Relaxed structures from a DFT study of P substituting for Ru at the coincidence interface of RuAl(110) with Ti(0001)

They can include metastable forms and reference structures, such as a clean host or a free molecule. Learned potentials proposed many of the starting structures, and made any amorphous part.

A periodic cell (Al60PRu59Ti72), relaxed in r2SCAN with the first 38 atoms held:
192
Lattice="8.9482 4.2182 0 -2.9827 12.6547 0 -0.1492 -0.9537 22.2344" pbc="T T T"
Ti 2.856 1.254 19.24
Ti 2.778 13.701 19.25
Ti -0.05 1.439 19.283
Ti -1.22 3.969 19.327
Ti 4.975 8.47 19.323
Ti 6.72 10.925 19.283
Ti 3.974 11.203 19.319
Ti 5.659 13.474 19.33
Ti 6.041 5.853 19.366
Ti 3.259 6.085 19.406
Ti 0.498 6.358 19.377
Ti 2.273 8.807 19.404
Ti -0.477 9.043 19.405
Ti 7.348 3.346 19.546
Ti 4.458 3.516 19.536
Ti 1.592 3.727 19.467
Ti 1.17 11.446 19.471
Ti -1.696 11.624 19.53
Ru 5.856 7.551 21.419
Ru 5.816 11.782 21.43
Ru -0.094 3.385 21.458
Ru 2.894 3.369 21.535
Ru -0.136 7.584 21.454
Ru 2.866 7.565 21.456
Ru -0.166 11.747 21.544
Ru 2.815 11.728 21.479
Ru -0.139 -0.886 21.566
Ru 5.859 3.344 21.566
Al 1.38 1.241 21.705
Al 4.337 1.221 21.696
Al -1.605 5.46 21.748
Al 4.301 13.88 21.736
Al 4.407 5.44 21.793
Al 7.379 5.45 21.752
Al 1.424 5.458 21.792
Al -1.681 9.682 21.786
Al 1.304 9.677 21.804
Al 4.324 9.673 21.759
Ru 0.035 2.199 1.522
Ru 3.005 2.189 1.504
Al 1.527 4.301 1.516
Al 4.504 4.295 1.542
Al 7.473 4.297 1.546
Ru 0.028 6.406 1.54
Al -1.482 8.511 1.497
Al 1.514 8.515 1.508
Al 4.503 8.519 1.499
Al 7.491 8.521 1.497
Ru 3 10.621 1.549
Ru 5.989 10.622 1.53
Al -1.482 12.735 1.536
Al 1.504 12.729 1.514
Al 4.479 12.726 1.492
Ru 2.988 14.833 1.515
Ru 5.957 14.833 1.537
Ru 3.025 6.409 1.563
Ru 6.009 6.414 1.552
Ru -0.001 10.619 1.559
Ru 0.012 0.079 3.63
Al 1.52 2.191 3.646
Al 4.491 2.189 3.649
Ru 0.032 4.301 3.619
Ru 3.009 4.304 3.638
Ru 5.986 4.294 3.643
Ru 0.019 8.512 3.62
Ru 3.007 8.518 3.626
Ru 5.991 8.519 3.62
Ru 0.013 12.73 3.618
Ru 3 12.731 3.618
Ru 5.981 12.725 3.608
Al -1.459 6.404 3.658
Al 1.523 6.412 3.677
Al 4.503 6.41 3.686
Al 7.488 6.41 3.665
Al -1.499 10.62 3.651
Al 1.51 10.621 3.667
Al 4.494 10.622 3.661
Al 4.481 14.839 3.662
Al 1.529 4.313 5.737
Al 4.501 4.309 5.75
Al 7.469 4.295 5.747
Al -1.488 8.509 5.73
Al 1.522 8.535 5.744
Al 4.486 8.529 5.746
Al 7.501 8.522 5.72
Ru -0.02 10.617 5.732
Ru 6.003 10.621 5.747
Al -1.486 12.739 5.719
Al 1.486 12.729 5.701
Al 4.511 12.73 5.716
Ru 0.029 2.193 5.756
Ru 3.001 2.198 5.753
Ru 0.035 6.423 5.776
Ru 3.008 6.445 5.802
Ru 5.994 6.417 5.774
Ru 3.007 10.637 5.778
Ru 2.997 14.83 5.768
Ru 5.98 14.84 5.767
Al 1.515 2.197 7.845
Ru 6.002 8.522 7.833
Al 1.43 10.642 7.762
Al 4.553 10.626 7.839
Ru -0.001 12.728 7.835
Ru 2.981 12.73 7.813
Ru 0.019 0.066 7.868
Al 4.481 2.204 7.851
Ru 0.047 4.305 7.855
Ru 3.024 4.318 7.883
Ru 5.99 4.294 7.892
Al -1.45 6.404 7.861
Al 1.532 6.415 7.902
Al 4.498 6.426 7.885
Al 7.497 6.399 7.851
Ru 0.014 8.527 7.869
Al -1.492 10.615 7.886
Ru 5.973 12.721 7.881
Al 4.496 14.839 7.877
Ru 2.982 8.597 7.968
Al 7.524 8.439 9.84
Al 4.439 12.687 9.838
Al 1.413 12.82 9.804
Al 1.574 4.301 9.892
Al 4.516 4.286 9.934
Al 7.482 4.261 9.92
Al 1.38 8.328 9.922
Al -1.459 8.528 9.904
Al 4.651 8.486 9.858
Al -1.511 12.726 9.884
Ru 0.046 2.181 10.066
Ru 2.976 2.208 10.063
Ru 6.041 6.386 10.077
P 2.519 10.47 10.15
Ru 2.982 14.773 10.077
Ru -0.009 6.3 10.196
Ru 3.065 6.469 10.157
Ru 0.09 10.646 10.157
Ru 6.092 10.615 10.164
Ru 5.976 14.793 10.165
Ti 4.403 2.008 12.094
Ti 1.506 2.191 12.095
Ti 7.576 6.556 12.105
Ti 4.3 14.409 12.144
Ti 4.72 6.741 12.151
Ti 6.326 9.164 12.212
Ti 3.592 9.329 12.197
Ti 5.491 11.901 12.226
Ti 2.619 12.077 12.152
Ti 0.209 4.71 12.279
Ti 1.931 6.979 12.336
Ti 0.924 9.699 12.326
Ti -1.815 10.042 12.303
Ti -0.164 12.363 12.281
Ti -0.037 -0.128 12.355
Ti 6.013 4.255 12.386
Ti 3.113 4.489 12.383
Ti -0.794 7.27 12.358
Ti 3.889 11.062 14.445
Ti 2.889 1.301 14.515
Ti 0.051 1.513 14.534
Ti 5.578 13.461 14.546
Ti 2.746 13.678 14.469
Ti 7.395 3.348 14.632
Ti 1.68 3.81 14.621
Ti -1.144 4.032 14.58
Ti 6.184 5.931 14.56
Ti 3.386 6.146 14.623
Ti 5.002 8.46 14.582
Ti 2.219 8.701 14.629
Ti -0.582 8.955 14.616
Ti 6.688 10.817 14.613
Ti 1.111 11.356 14.582
Ti -1.682 11.588 14.65
Ti 4.54 3.58 14.652
Ti 0.571 6.348 14.659
Ti 4.34 1.951 16.976
Ti 1.473 2.175 16.988
Ti 7.588 6.61 16.989
Ti 4.801 6.861 17.022
Ti -0.785 7.386 17.027
Ti 6.479 9.242 17.023
Ti 3.688 9.513 16.985
Ti 0.883 9.739 17.042
Ti -1.915 9.943 17.041
Ti 5.326 11.839 16.962
Ti 2.529 12.045 16.989
Ti 4.204 14.395 17.002
Ti -0.13 -0.195 17.096
Ti 5.979 4.253 17.117
Ti 3.148 4.49 17.12
Ti 0.337 4.753 17.08
Ti 2.016 7.128 17.069
Ti -0.282 12.253 17.064

A periodic cell (Al60PRu59Ti72), relaxed in r2SCAN with the first 38 atoms held:
192
Lattice="8.9482 4.2182 0 -2.9827 12.6547 0 -0.1492 -0.9537 22.2344" pbc="T T T"
Ti 2.856 1.254 19.24
Ti 2.778 13.701 19.25
Ti -0.05 1.439 19.283
Ti -1.22 3.969 19.327
Ti 4.975 8.47 19.323
Ti 6.72 10.925 19.283
Ti 3.974 11.203 19.319
Ti 5.659 13.474 19.33
Ti 6.041 5.853 19.366
Ti 3.259 6.085 19.406
Ti 0.498 6.358 19.377
Ti 2.273 8.807 19.404
Ti -0.477 9.043 19.405
Ti 7.348 3.346 19.546
Ti 4.458 3.516 19.536
Ti 1.592 3.727 19.467
Ti 1.17 11.446 19.471
Ti -1.696 11.624 19.53
Ru 5.856 7.551 21.419
Ru 5.816 11.782 21.43
Ru -0.094 3.385 21.458
Ru 2.894 3.369 21.535
Ru -0.136 7.584 21.454
Ru 2.866 7.565 21.456
Ru -0.166 11.747 21.544
Ru 2.815 11.728 21.479
Ru -0.139 -0.886 21.566
Ru 5.859 3.344 21.566
Al 1.38 1.241 21.705
Al 4.337 1.221 21.696
Al -1.605 5.46 21.748
Al 4.301 13.88 21.736
Al 4.407 5.44 21.793
Al 7.379 5.45 21.752
Al 1.424 5.458 21.792
Al -1.681 9.682 21.786
Al 1.304 9.677 21.804
Al 4.324 9.673 21.759
Ru 0.035 2.183 1.519
Ru 3.002 2.172 1.502
Al 1.52 4.288 1.508
Al 4.504 4.281 1.531
Al 7.476 4.282 1.543
Ru 0.021 6.393 1.536
Ru 6.008 6.399 1.543
Al -1.489 8.499 1.494
Al 1.507 8.502 1.501
Al 4.499 8.506 1.487
Al 7.489 8.508 1.487
Ru 2.995 10.609 1.549
Ru 5.983 10.61 1.529
Al -1.484 12.72 1.539
Al 1.496 12.716 1.515
Al 4.476 12.714 1.492
Ru 2.986 14.817 1.513
Ru 5.958 14.82 1.541
Ru 3.02 6.394 1.556
Ru -0.005 10.605 1.561
Ru 0.011 0.055 3.634
Al 1.516 2.164 3.64
Al 4.483 2.162 3.641
Ru 0.023 4.276 3.608
Ru 3.006 4.276 3.618
Ru 5.984 4.271 3.63
Al 7.483 6.385 3.649
Ru 0.008 8.489 3.61
Ru 3.001 8.493 3.61
Ru 5.981 8.498 3.601
Ru 0.007 12.704 3.628
Ru 2.987 12.706 3.616
Ru 5.969 12.705 3.609
Al -1.476 6.382 3.659
Al 1.506 6.385 3.66
Al 4.502 6.385 3.659
Al -1.494 10.596 3.67
Al 1.497 10.595 3.669
Al 4.484 10.599 3.663
Al 4.475 14.816 3.655
Ru 0.016 2.156 5.739
Ru 2.995 2.155 5.747
Al 1.532 4.27 5.704
Al 4.493 4.268 5.734
Al 7.464 4.264 5.747
Ru 3.003 6.383 5.747
Ru 5.985 6.377 5.745
Al -1.487 8.48 5.711
Al 1.504 8.482 5.709
Al 4.49 8.488 5.725
Al 7.462 8.489 5.688
Al -1.492 12.697 5.741
Al 1.485 12.697 5.722
Al 4.467 12.701 5.71
Ru 0.013 6.374 5.77
Ru 0.001 10.587 5.769
Ru 2.985 10.588 5.766
Ru 5.973 10.596 5.76
Ru 2.985 14.812 5.753
Ru 5.965 14.808 5.762
Al 1.506 2.13 7.825
Al 4.47 2.149 7.842
Ru 0.022 4.249 7.785
Al 4.518 6.383 7.83
Al 7.471 6.36 7.84
Ru 0.009 8.49 7.842
Ru 6.01 8.494 7.828
Ru 2.96 12.692 7.831
Ru 5.954 12.688 7.817
Ru -0.007 0.033 7.884
Ru 3.01 4.278 7.859
Ru 5.971 4.258 7.887
Al -1.472 6.382 7.883
Al 1.509 6.364 7.851
Ru 2.971 8.47 7.856
Al -1.508 10.582 7.886
Al 1.492 10.583 7.893
Al 4.465 10.579 7.867
Ru -0.014 12.677 7.863
Al 4.464 14.804 7.859
Al 1.525 4.147 9.802
Al -1.573 8.447 9.815
Al 4.53 8.484 9.83
Al 7.558 8.53 9.831
Al 4.412 12.71 9.817
Al 4.495 4.27 9.945
Al 7.444 4.254 9.941
Al 1.526 8.475 9.914
Al -1.52 12.667 9.902
Al 1.432 12.677 9.859
Ru 2.977 2.129 10.044
Ru 0.016 2.165 10.048
Ru 3.112 6.405 10.06
Ru 6.03 6.421 10.056
Ru 5.916 10.554 10.137
Ru 2.94 14.787 10.072
Ru 5.917 14.77 10.117
Ru -0.035 10.489 10.176
Ru 2.973 10.614 10.182
P 1.008 6.185 10.885
Ti 4.381 2.083 12.069
Ti 1.514 2.184 12.081
Ti 7.535 6.542 12.06
Ti 4.691 6.737 12.128
Ti 4.319 14.525 12.102
Ti -0.664 7.391 12.2
Ti 6.376 9.154 12.231
Ti -1.747 10.037 12.186
Ti 5.538 11.938 12.167
Ti 2.712 12.214 12.244
Ti 2.89 4.647 12.297
Ti 3.738 9.561 12.259
Ti 1.039 9.874 12.339
Ti -0.12 12.392 12.301
Ti -0.043 -0.105 12.365
Ti 5.988 4.31 12.402
Ti 0.149 4.594 12.402
Ti 2.086 7.331 12.685
Ti 2.905 1.322 14.526
Ti 0.071 1.559 14.52
Ti -0.51 8.952 14.544
Ti 6.743 10.877 14.512
Ti 5.604 13.517 14.504
Ti 2.775 13.798 14.502
Ti 4.5 3.633 14.617
Ti 6.21 5.983 14.568
Ti 4.974 8.469 14.581
Ti 3.975 11.167 14.556
Ti 1.129 11.43 14.642
Ti -1.654 11.604 14.615
Ti 7.408 3.405 14.656
Ti 1.711 3.833 14.66
Ti -1.158 4.02 14.661
Ti 3.437 6.138 14.672
Ti 0.522 6.348 14.674
Ti 2.271 8.906 14.775
Ti 4.344 1.98 16.974
Ti 1.469 2.197 16.992
Ti 7.596 6.607 17.003
Ti 4.823 6.893 17.026
Ti -0.771 7.404 16.994
Ti 6.478 9.28 17.008
Ti 3.715 9.552 17.041
Ti -1.903 9.965 17.019
Ti 5.356 11.881 16.972
Ti 2.528 12.068 17.01
Ti 4.221 14.405 16.992
Ti -0.122 -0.177 17.093
Ti 5.969 4.266 17.119
Ti 3.158 4.503 17.128
Ti 0.352 4.775 17.098
Ti 2.019 7.138 17.073
Ti 0.874 9.779 17.073
Ti -0.288 12.279 17.081

A periodic cell (Al60PRu59Ti72), relaxed in r2SCAN with the first 38 atoms held:
192
Lattice="8.9482 4.2182 0 -2.9827 12.6547 0 -0.1492 -0.9537 22.2344" pbc="T T T"
Ti 2.856 1.254 19.24
Ti 2.778 13.701 19.25
Ti -0.05 1.439 19.283
Ti -1.22 3.969 19.327
Ti 4.975 8.47 19.323
Ti 6.72 10.925 19.283
Ti 3.974 11.203 19.319
Ti 5.659 13.474 19.33
Ti 6.041 5.853 19.366
Ti 3.259 6.085 19.406
Ti 0.498 6.358 19.377
Ti 2.273 8.807 19.404
Ti -0.477 9.043 19.405
Ti 7.348 3.346 19.546
Ti 4.458 3.516 19.536
Ti 1.592 3.727 19.467
Ti 1.17 11.446 19.471
Ti -1.696 11.624 19.53
Ru 5.856 7.551 21.419
Ru 5.816 11.782 21.43
Ru -0.094 3.385 21.458
Ru 2.894 3.369 21.535
Ru -0.136 7.584 21.454
Ru 2.866 7.565 21.456
Ru -0.166 11.747 21.544
Ru 2.815 11.728 21.479
Ru -0.139 -0.886 21.566
Ru 5.859 3.344 21.566
Al 1.38 1.241 21.705
Al 4.337 1.221 21.696
Al -1.605 5.46 21.748
Al 4.301 13.88 21.736
Al 4.407 5.44 21.793
Al 7.379 5.45 21.752
Al 1.424 5.458 21.792
Al -1.681 9.682 21.786
Al 1.304 9.677 21.804
Al 4.324 9.673 21.759
Ru 0.043 2.209 1.521
Ru 3.01 2.198 1.505
Al 1.53 4.311 1.518
Al 4.507 4.306 1.539
Al 7.483 4.306 1.543
Ru 0.033 6.418 1.542
Ru 6.016 6.425 1.547
Al -1.475 8.521 1.5
Al 1.516 8.525 1.507
Al 4.513 8.528 1.498
Al 7.503 8.531 1.494
Ru 5.997 10.634 1.531
Al -1.472 12.744 1.537
Al 1.508 12.737 1.514
Al 4.49 12.736 1.492
Ru 2.991 14.843 1.512
Ru 5.967 14.843 1.538
Ru 3.027 6.42 1.563
Ru 0.005 10.63 1.561
Ru 3.008 10.632 1.55
Ru 0.027 0.097 3.624
Ru 0.043 4.325 3.628
Ru 3.018 4.314 3.638
Ru 5.993 4.316 3.632
Ru 0.03 8.534 3.623
Ru 3.019 8.535 3.619
Ru 6.014 8.54 3.612
Ru 3.014 12.745 3.614
Ru 5.994 12.749 3.617
Ru 0.031 12.751 3.625
Al 4.482 14.859 3.639
Al 1.532 2.21 3.651
Al 4.501 2.205 3.652
Al -1.447 6.429 3.671
Al 1.525 6.429 3.681
Al 4.518 6.429 3.672
Al 7.504 6.43 3.658
Al -1.47 10.641 3.667
Al 1.519 10.64 3.666
Al 4.521 10.64 3.659
Al 1.541 4.338 5.743
Al 4.51 4.324 5.747
Al 7.482 4.333 5.727
Al -1.448 8.563 5.737
Al 1.522 8.557 5.739
Al 4.536 8.552 5.714
Al 7.517 8.56 5.729
Ru 3.038 10.651 5.746
Al -1.474 12.758 5.713
Al 1.54 12.759 5.722
Al 4.502 12.757 5.728
Ru 5.964 14.868 5.728
Ru 0.041 2.227 5.757
Ru 3.02 2.204 5.767
Ru 3.031 6.445 5.776
Ru 6.013 6.443 5.761
Ru 0.046 6.472 5.801
Ru 0.041 10.661 5.778
Ru 6.021 10.67 5.774
Ru 3.018 14.871 5.76
Ru 0.026 0.111 7.849
Al 1.529 2.241 7.846
Al 7.508 6.455 7.848
Ru 3.041 8.559 7.829
Ru 6.038 8.561 7.843
Al -1.529 10.675 7.762
Al 1.592 10.662 7.838
Ru 0.02 12.754 7.837
Al 4.522 2.223 7.863
Ru 3.041 4.335 7.89
Ru 6.015 4.327 7.877
Ru 0.072 4.358 7.872
Al 4.538 6.439 7.864
Al -1.427 6.454 7.905
Al 1.546 6.462 7.894
Ru 0.028 8.617 7.947
Al 4.538 10.661 7.855
Ru 3.014 12.761 7.868
Ru 6.01 12.785 7.867
Al 4.502 14.876 7.874
Al 4.573 8.491 9.829
Al 1.499 12.748 9.842
Al -1.544 12.879 9.828
Al 1.578 4.339 9.917
Al 4.541 4.319 9.928
Al 7.478 4.337 9.909
Al -1.573 8.401 9.927
Al 1.689 8.546 9.859
Al 7.575 8.572 9.87
Al 4.516 12.803 9.879
Ru 3.02 2.18 10.058
Ru 0.036 2.27 10.06
Ru 3.092 6.444 10.109
Ru 6.054 6.461 10.079
Ru 3.025 14.849 10.123
Ru 6.087 14.901 10.147
Ru 0.114 6.522 10.179
P -0.41 10.571 10.155
Ru 5.982 10.569 10.182
Ru 3.138 10.674 10.155
Ti 4.389 1.924 12.108
Ti 1.497 2.152 12.081
Ti 7.551 6.545 12.101
Ti 4.678 6.704 12.14
Ti 1.845 6.919 12.221
Ti 6.281 9.081 12.248
Ti 3.48 9.331 12.203
Ti 0.759 9.546 12.203
Ti 2.618 12.07 12.223
Ti -0.253 12.233 12.187
Ti 4.256 14.433 12.241
Ti -0.064 -0.14 12.322
Ti 0.208 4.658 12.35
Ti -1.929 9.885 12.34
Ti 5.309 11.702 12.316
Ti 6 4.243 12.379
Ti 3.101 4.42 12.385
Ti -0.927 7.159 12.351
Ti 2.858 1.211 14.47
Ti 0.019 1.48 14.524
Ti 1.039 11.258 14.491
Ti 2.714 13.657 14.522
Ti 7.38 3.337 14.649
Ti 4.515 3.532 14.636
Ti 1.663 3.755 14.635
Ti -1.186 3.992 14.598
Ti 6.132 5.907 14.554
Ti 3.324 6.107 14.59
Ti 0.529 6.319 14.636
Ti 4.946 8.43 14.586
Ti 2.15 8.654 14.6
Ti -0.617 8.905 14.612
Ti 6.648 10.76 14.629
Ti 3.833 11.021 14.601
Ti -1.745 11.548 14.62
Ti 5.509 13.376 14.573
Ti 4.312 1.947 16.981
Ti 1.459 2.15 16.983
Ti 7.574 6.585 16.987
Ti 4.782 6.837 17.013
Ti -0.797 7.365 17.026
Ti 6.451 9.221 17.03
Ti 3.66 9.474 17.008
Ti 0.875 9.725 17.01
Ti -1.936 9.925 17.034
Ti 5.311 11.826 16.991
Ti 2.49 12.028 17
Ti -0.295 12.231 17.037
Ti 4.192 14.372 17.01
Ti -0.139 -0.208 17.094
Ti 5.966 4.231 17.115
Ti 3.137 4.479 17.118
Ti 0.322 4.736 17.083
Ti 1.993 7.108 17.052

A periodic cell (Al60PRu59Ti72), relaxed in r2SCAN with the first 38 atoms held:
192
Lattice="8.9482 4.2182 0 -2.9827 12.6547 0 -0.1492 -0.9537 22.2344" pbc="T T T"
Ti 2.856 1.254 19.24
Ti 2.778 13.701 19.25
Ti -0.05 1.439 19.283
Ti -1.22 3.969 19.327
Ti 4.975 8.47 19.323
Ti 6.72 10.925 19.283
Ti 3.974 11.203 19.319
Ti 5.659 13.474 19.33
Ti 6.041 5.853 19.366
Ti 3.259 6.085 19.406
Ti 0.498 6.358 19.377
Ti 2.273 8.807 19.404
Ti -0.477 9.043 19.405
Ti 7.348 3.346 19.546
Ti 4.458 3.516 19.536
Ti 1.592 3.727 19.467
Ti 1.17 11.446 19.471
Ti -1.696 11.624 19.53
Ru 5.856 7.551 21.419
Ru 5.816 11.782 21.43
Ru -0.094 3.385 21.458
Ru 2.894 3.369 21.535
Ru -0.136 7.584 21.454
Ru 2.866 7.565 21.456
Ru -0.166 11.747 21.544
Ru 2.815 11.728 21.479
Ru -0.139 -0.886 21.566
Ru 5.859 3.344 21.566
Al 1.38 1.241 21.705
Al 4.337 1.221 21.696
Al -1.605 5.46 21.748
Al 4.301 13.88 21.736
Al 4.407 5.44 21.793
Al 7.379 5.45 21.752
Al 1.424 5.458 21.792
Al -1.681 9.682 21.786
Al 1.304 9.677 21.804
Al 4.324 9.673 21.759
Ru 0.041 2.2 1.516
Ru 3.012 2.189 1.501
Al 1.529 4.303 1.513
Al 4.512 4.297 1.54
Al 7.478 4.297 1.548
Ru 0.024 6.411 1.535
Ru 6.014 6.415 1.54
Al -1.487 8.515 1.499
Al 1.513 8.518 1.503
Al 4.511 8.522 1.495
Al 7.494 8.523 1.491
Ru 5.99 10.628 1.531
Al -1.478 12.736 1.54
Al 1.509 12.731 1.519
Al 4.484 12.73 1.5
Ru 2.992 14.833 1.516
Ru 5.963 14.836 1.543
Ru 3.025 6.411 1.555
Ru 0.001 10.623 1.565
Ru 3.003 10.626 1.553
Ru 0.021 0.081 3.635
Al 1.541 2.193 3.624
Ru 0.035 4.306 3.615
Ru 3.018 4.304 3.631
Ru 5.992 4.298 3.644
Al 1.505 6.416 3.645
Al 7.493 6.414 3.64
Ru 0.016 8.522 3.614
Ru 3.011 8.524 3.61
Ru 6.003 8.529 3.612
Ru 0.024 12.733 3.628
Ru 3.005 12.739 3.63
Ru 5.983 12.733 3.622
Al 4.5 2.192 3.653
Al -1.466 6.413 3.667
Al 4.518 6.417 3.652
Al -1.485 10.626 3.676
Al 1.513 10.629 3.676
Al 4.503 10.629 3.673
Al 4.487 14.845 3.669
Ru 0.063 2.196 5.701
Al 1.532 4.311 5.737
Ru 2.989 6.421 5.713
Ru 6.003 6.419 5.747
Al -1.472 8.52 5.729
Al 1.514 8.533 5.713
Al 4.514 8.527 5.712
Al 7.511 8.527 5.722
Al -1.471 12.736 5.735
Al 1.506 12.75 5.728
Al 4.5 12.743 5.731
Ru 3.013 2.207 5.756
Al 4.505 4.316 5.767
Al 7.477 4.309 5.761
Ru 0.033 6.419 5.769
Ru 0.02 10.631 5.774
Ru 3.008 10.637 5.778
Ru 6 10.615 5.787
Ru 3.006 14.88 5.786
Ru 5.983 14.852 5.782
Al 4.43 6.438 7.725
Al 7.594 6.431 7.708
Al 1.516 2.201 7.826
Ru 3.03 8.538 7.828
Ru 2.986 12.748 7.837
Ru 0.007 0.083 7.891
Al 4.494 2.222 7.856
Ru 0.063 4.316 7.876
Ru 3.022 4.33 7.91
Al -1.446 6.417 7.892
Al 1.539 6.434 7.865
Ru 0.036 8.528 7.854
Ru 6.04 8.464 7.877
Al -1.47 10.626 7.895
Al 1.504 10.643 7.891
Al 4.521 10.637 7.882
Ru -0.006 12.744 7.853
Ru 5.993 12.742 7.859
Al 4.475 14.864 7.88
Ru 5.995 4.433 8.01
P 6.076 6.399 9.798
Al 1.578 8.556 9.846
Al 4.554 8.592 9.808
Al 4.435 12.73 9.825
Al 1.448 12.757 9.834
Al 1.561 4.338 9.941
Al -1.455 8.507 9.874
Al 7.602 8.611 9.889
Al -1.537 12.711 9.9
Ru -0.04 2.205 10.033
Al 4.432 4.233 9.991
Al 7.532 4.189 9.981
Ru 2.936 2.165 10.056
Ru 3.147 6.509 10.08
Ru 5.967 14.748 10.147
Ru 2.952 14.829 10.089
Ru 0.128 6.481 10.163
Ru 0.013 10.643 10.209
Ru 6.025 10.6 10.183
Ru 2.996 10.658 10.163
Ti 7.474 6.588 12.029
Ti 4.734 6.702 12.03
Ti 4.37 2.004 12.093
Ti 1.453 2.187 12.052
Ti 4.291 14.484 12.139
Ti 1.903 6.929 12.21
Ti 3.623 9.33 12.203
Ti 2.617 12.088 12.215
Ti 0.173 4.668 12.33
Ti -0.835 7.282 12.342
Ti 6.364 9.262 12.295
Ti 0.916 9.695 12.293
Ti -1.845 10.042 12.298
Ti 5.392 11.89 12.251
Ti -0.165 12.335 12.258
Ti -0.087 -0.082 12.379
Ti 5.974 4.237 12.442
Ti 3.096 4.458 12.406
Ti 2.867 1.287 14.504
Ti 0.011 1.543 14.519
Ti 6.16 5.938 14.544
Ti 3.88 11.038 14.536
Ti 5.533 13.452 14.55
Ti 2.735 13.694 14.501
Ti -1.158 4.023 14.622
Ti 3.382 6.148 14.569
Ti 0.553 6.347 14.609
Ti 4.992 8.435 14.577
Ti 2.198 8.675 14.598
Ti -0.593 8.962 14.601
Ti 6.676 10.844 14.626
Ti 1.077 11.331 14.6
Ti -1.71 11.607 14.641
Ti 7.384 3.351 14.666
Ti 4.518 3.569 14.688
Ti 1.677 3.81 14.652
Ti 4.325 1.947 16.977
Ti 1.464 2.172 16.981
Ti 7.577 6.605 16.982
Ti 4.795 6.852 16.999
Ti 2.009 7.117 17.046
Ti -0.783 7.383 17.021
Ti 6.459 9.244 17.033
Ti 3.674 9.497 16.996
Ti 0.886 9.733 17.038
Ti -1.92 9.945 17.033
Ti 5.32 11.847 16.978
Ti 2.519 12.045 17.006
Ti 4.197 14.393 17.008
Ti -0.132 -0.192 17.102
Ti 5.975 4.253 17.129
Ti 3.14 4.496 17.125
Ti 0.327 4.754 17.085
Ti -0.29 12.25 17.066
